Q: What does r²SCAN+rVV10, against HSE06's band edges give for Ru on Cu's site in Cu2Ga2Te3S (C2)?
A: The defect's donor level, below the conduction-band bottom is 0.83 eV, the defect's acceptor level, above the valence-band top is 0.65 eV, the defect's deepest level, from the nearer band edge is 0.65 eV, the peak of the defect's emission is 0.61 eV and the defect's classical barrier to capture is 0.44 eV.

Q: What does r²SCAN+rVV10, against HSE06's band edges give for Ti on Mg's site in Mg3Se2S (Cc)?
A: The defect's donor level, below the conduction-band bottom is 1.55 eV and the defect's deepest level, from the nearer band edge is 1.55 eV.

Q: What does a hydrogen-like model (on r²SCAN+rVV10's band mass) give for interstitial Al in In2Te5(I) (Cc) (remark: a hydrogen-like estimate)?
A: The defect's donor level, below the conduction-band bottom is 0.01 eV.

Task: estimate the r²SCAN, against HSE06's band edges result for H in an interstitial position (H_{i}) in rhombohedral IrY3O6 (R-3).
Answer: defect's donor level, below the conduction-band bottom 2.14 eV, defect's deepest level, from the nearer band edge 1.71 eV, defect's acceptor level, above the valence-band top 1.71 eV and formation energy of interstitial H⁺ at the valence-band top 0.26 eV

Q: What does a hydrogen-like model (on r²SCAN's band mass) give for interstitial Ga in rock-salt ZnO (Fm-3m) (remark: a hydrogen-like estimate)?
A: The defect's donor level, below the conduction-band bottom is 0.01 eV and the defect's deepest level, from the nearer band edge is 0.04 eV.

Task: estimate the r²SCAN, against HSE06's band edges result for a substitutional Ti impurity at the vanadium site (Ti_{V}) in epsilon-vanadium oxyphosphate (Cc).
Answer: defect's donor level, below the conduction-band bottom 2.30 eV

Q: What does r²SCAN, against HSE06's band edges give for Ag in an interstitial position (Ag_{i}) in hexagonal Ta4CaO11 (P6322)?
A: The defect's donor level, below the conduction-band bottom is 0.08 eV and the defect's deepest level, from the nearer band edge is 0.88 eV.

Task: estimate the r²SCAN, against HSE06's band edges result for Se in an interstitial position (Se_{i}) in cubic ordered Sr0.75Ca0.25O (Pm-3m).
Answer: defect's donor level, below the conduction-band bottom 3.37 eV, defect's acceptor level, above the valence-band top 3.05 eV and defect's deepest level, from the nearer band edge 1.82 eV

Task: estimate the r²SCAN+rVV10, against HSE06's band edges result for a substitutional P impurity at the Se site (PSe) in monoclinic diselenium pentoxide (Se2O5) (P21/c).
Answer: defect's donor level, below the conduction-band bottom 4.62 eV

Task: estimate the a hydrogen-like model (on r²SCAN's band mass) result for Zn in an interstitial position (Zn_{i}) in monoclinic tungstic oxide (WO3) (P21/c) (remark: a hydrogen-like estimate).
Answer: defect's donor level, below the conduction-band bottom 0.02 eV and defect's deepest level, from the nearer band edge 0.06 eV

Task: estimate the a hydrogen-like model (on r²SCAN's band mass) result for interstitial Li in AgHg2GaS4 (I-42m) (remark: a hydrogen-like estimate).
Answer: defect's donor level, below the conduction-band bottom 0.01 eV and defect's deepest level, from the nearer band edge 0.01 eV

Task: estimate the r²SCAN, against HSE06's band edges result for N in an interstitial position (N_{i}) in alumotantite (aluminium tantalate).
Answer: defect's donor level, below the conduction-band bottom 3.03 eV, defect's acceptor level, above the valence-band top 3.12 eV and defect's deepest level, from the nearer band edge 1.93 eV

Q: What does r²SCAN+rVV10, against HSE06's band edges give for Ca on In's site in In2Se5 (C2/m)?
A: The defect's donor level, below the conduction-band bottom is 1.06 eV, the defect's acceptor level, above the valence-band top is 0.48 eV, the defect's deepest level, from the nearer band edge is 0.48 eV, the peak of the defect's emission is 0.98 eV and the defect's classical barrier to capture is 1.01 eV.

Q: What does r²SCAN, against HSE06's band edges give for interstitial Fe in DyNbO4 (I41/a) (remark: 4f levels left out)?
A: The defect's donor level, below the conduction-band bottom is 1.37 eV and the defect's deepest level, from the nearer band edge is 2.24 eV.

Q: What does r²SCAN+rVV10, against HSE06's band edges give for a substitutional In impurity at the Pb site (InPb) in orthorhombic lead sulphide (PbS) (Pnma)?
A: The defect's donor level, below the conduction-band bottom is 0.56 eV, the defect's acceptor level, above the valence-band top is 1.13 eV and the defect's deepest level, from the nearer band edge is 0.56 eV.

Q: What does r²SCAN+rVV10, against HSE06's band edges give for interstitial P in Si2Se (Cmcm)?
A: The defect's donor level, below the conduction-band bottom is 0.45 eV, the defect's acceptor level, above the valence-band top is 0.31 eV and the defect's deepest level, from the nearer band edge is 0.19 eV.